Computed values

Calculations on TiTeHI [R3m] (keeping the TiSeHI lattice) with HSE06+D3 yield a lowest optical phonon at the zone centre (negative if imaginary) of 104.6 cm⁻¹.

With DFT-r2SCAN, we obtain for Ti3GaC [Cmcm] (-0.8% uniaxial strain along [001]) a lowest optical phonon at the zone centre (negative if imaginary) of 139.7 cm⁻¹.

Calculations on Zn7Se2Te5 [C2/m] with DFT-PBEsol yield a lowest optical phonon at the zone centre (negative if imaginary) of -83.61 cm⁻¹.

When unstrained BaGeO3 (hexagonal) is measured, the refractive index is 1.678 (at 589 nm, least principal value). Calculations on BaGeO3 [R-3] ((11-20) in-plane biaxial strain of +1%) with DFT-PBEsol yield a lowest optical phonon at the zone centre (negative if imaginary) of 88.53 cm⁻¹, a mean electronic relative permittivity of 4.211 and a long-wavelength refractive index (mean over directions) of 2.052.

With MACE-MPA-0 (machine-learned potential), we obtain for YZnGa2Al4 [P4/mmm] a lowest optical phonon at the zone centre (negative if imaginary) of 62.91 cm⁻¹.

With DFT-PBEsol, we obtain for Mg3Sc4Zr [P4/mmm] a lowest optical phonon at the zone centre (negative if imaginary) of 70.58 cm⁻¹, a resistivity from phonons at 300 K (in the basal plane) of 39.91 μΩ cm, a resistivity from phonons at 300 K (along c) of 106.4 μΩ cm, an electron-phonon coupling constant λ of 0.421 and an electrons' mean free path at 300 K of 4.099 nm.

Calculations on HfTa2 [P6/mmm] with DFT-r2SCAN yield a lowest optical phonon at the zone centre (negative if imaginary) of -60.99 cm⁻¹.

With DFT-HSE06, we obtain for TaSi [Pnma] (+0.5% uniaxial strain along [001]) a lowest optical phonon at the zone centre (negative if imaginary) of 100.6 cm⁻¹.

Calculations on Ca2Tl3Al [Cm] with DFT-PBEsol yield a lowest optical phonon at the zone centre (negative if imaginary) of 30.61 cm⁻¹.

With PET-OMat-S (machine-learned potential), we obtain for Mg6SeTe5 [R3] a lowest optical phonon at the zone centre (negative if imaginary) of 41.37 cm⁻¹.

Calculations on Rb2NaCaF6 [Fm-3m] (at 6 GPa) with HSE12s yield a lowest optical phonon at the zone centre (negative if imaginary) of -52.81 cm⁻¹.

With MACE-MPA-0 (machine-learned potential), we obtain for PbB2GeO6 [R-3] (on the lattice of CaB2GeO6) a lowest optical phonon at the zone centre (negative if imaginary) of 107.8 cm⁻¹.